DFT results

| compound | case | method | remark | result |
|---|---|---|---|---|
| 2×1 reconstruction of the Si0.5Ge0.5 (100) surface terminated with one hydrogen per dimerized atom | reaction Ge-H* + GeH4 → Ge-GeH3* + H2, supercell area of 1.22 nm² | r2SCAN+rVV10 | one random arrangement of the alloy | H-H distance at the transition state (a bond that the reaction forms) 0.81 Å; Ge-Ge distance at the transition state (a bond that the reaction forms) 3.78 Å; Ge-H distance at the transition state (a bond that the reaction breaks, shorter of two) 2.08 Å; Ge-H distance at the transition state (a bond that the reaction breaks, longer of two) 2.28 Å; lower bound on the transition state's imaginary frequency 389 cm-1; zero-point correction to the transition-state energy (relative to the separated reactants) 0.00 eV |
| otherwise clean Si(001)-2×1 | reaction SnH2* → Sn* + H2(g) (elimination from an adsorbed fragment; the group's H leaves with one of its own H atoms) bridging neighbouring atoms of two dimers in one row (Si and Si), 2.36 nm² cell | r2SCAN+rVV10 | - | H-H distance at the transition state (a bond that the reaction forms) 1.40 Å; Sn-H distance at the transition state (a bond that the reaction breaks, shorter of two) 1.78 Å; Sn-H distance at the transition state (a bond that the reaction breaks, longer of two) 1.92 Å; lower bound on the transition state's imaginary frequency 1213 cm-1 |